DFT results

Task: estimate the HSE06 on r2SCAN geometries result for an In atom (with a share of the trapped electrons; neighbours O at 2.11, 2.12 and 2.15 Å; nearest metal In at 2.75 Å; 1.8 Å from the defect) at an O vacancy (charge 0; the missing O was bonded to 4 In; nearest metals In at 1.8 Å, In at 2.1 Å, In at 2.3 Å, In at 2.7 Å and Ga at 3.7 Å) in a-In-Ga-O (cation ratio In:Ga = 2:1) (remark: such values missed their lab check, which had only other elements; a learned potential made the glass).
Answer: ¹¹⁵In quadrupolar coupling constant C_Q 225 MHz and quadrupole asymmetry parameter η 0.39